Computed values

| Compound | System | Functional | Remark | Lower limit of log10 of the uptake rate on Mo(110) over that on Si3N4 (250 °C) | Lower limit of log10 of the uptake rate on Mo(110) over that on Si3N4 (400 °C) | Lower limit of log10 of the uptake rate on Mo(110) over that on Si3N4 (550 °C) | Upper limit of log10 of the uptake rate on Mo(110) over that on Si3N4 (250 °C) | Upper limit of log10 of the uptake rate on Mo(110) over that on Si3N4 (400 °C) | Upper limit of log10 of the uptake rate on Mo(110) over that on Si3N4 (550 °C) |
|---|---|---|---|---|---|---|---|---|---|
| bare Mo(110) versus amorphous Si3N4 with 4.3 NH2 and 4.3 NH per nm² | initial uptake of MoO2Cl2 after the inhibitor benzotriazole (100 Pa; a full layer wherever it stays), precursor at 10 Pa | transition-state theory on optB88-vdW//r²SCAN+rVV10 (no better than guessing on published processes) | r2SCAN+rVV10 missed its lab check on sticking probabilities; first steps on ideal surfaces, not a film's selectivity; one patch of a glass that a learned potential made; the limits are for a further step that takes 1 s or no time; the slab has a lower form; this approach missed its lab check on selectivity; uptake on Mo(110) may be too high; uptake on Si3N4 may be too high | 10.8 | 9.4 | 4.3 | 13.0 | 11.1 | 9.9 |